The band of the symmetric C-H stretch of CH3 bonded to Si (3 modes per cell) at the reacting site before the step O-SiMe3* + Al2Me6 → O-Al2Me5* + SiMe4 (earlier: SiMe3(NMe2) binds at O-H and loses NMe2 as HNMe2) on α-cristobalite SiO2(101) with 4.9 single silanols per nm² (1.6 nm² cell) was studied in DFT (PBEsol), where its average length of the stretching bonds equals 1.104 Å.